## IrAsTe (100) [P2₁/c, #14], 12.4 Å slab
PET-MAD-S 1.6 (machine-learned potential) results
surface energy: 0.78 J m-2

## CsRbAs₃ [Fmmm, #69]
DD-RSH-CAM results
theoretical width of the largest electronic gap close to E_F: 1.324 eV
theoretical occupied-unoccupied gap: 1.324 eV

## YScAgZn [F-43m], (110) surface, 4.9 Å film
PBEsol results
theoretical E_gap: 0.00 eV

## CaCu2Au2Al8 [C2/m]
MACE-MPA-0 (machine-learned potential) results
polycrystalline shear modulus in the Voigt-Reuss-Hill approximation: 44.25 GPa
aggregate Young's modulus Y (VRH): 116.0 GPa
largest normal-mode wavenumber at the simulation cell's Brillouin-zone center: 354.4 cm^-1
Poisson's ratio (Voigt–Reuss–Hill average): 0.310
v_L (polycrystal): 5.186 km s⁻¹
speed of sound (shear waves, polycrystal): 2.720 km s⁻¹

## VRuRhZn [F-43m]
r2SCAN+SOC results
D(E) averaged from about 0.2 eV below to about 0.2 eV above E_F: 0.213 states/eV per atom
mean Fermi velocity ⟨v_F⟩: 2.515 10⁵ m/s

## RbKPt₂O₄ [Amm2, #38]
HSE06 results
theoretical E_gap: 0.00 eV

## CoNiCu₂ [R3m, #160]
PBEsol results
unit-cell parameter a: 2.477 Å
unit cell dimension c: 24.48 Å

## Sc₃Pd₂In₃ (101̄0) [P6̄2m, #189], 19.2 Å slab
optB88-vdW results
vacuum work function: 3.82 eV